KLi2As (space group No. 166) / vdW-DF2 / softest optical mode frequency at q = 0 (negative if unstable) 58.01 1/cm
SrClI (space group No. 129) / r2SCAN+D3(BJ) (remark: without LO-TO splitting) / highest phonon wavenumber at q = 0 (without LO–TO splitting) 219 1/cm
RbLiHgTe (space group F-43m) / r2SCAN+D3(BJ) / V/N 31.4 Å³/atom
SrLu2O4 (space group Fd-3m) / r2SCAN (remark: without LO-TO splitting) / highest phonon wavenumber at q = 0 (without LO–TO splitting) 592 1/cm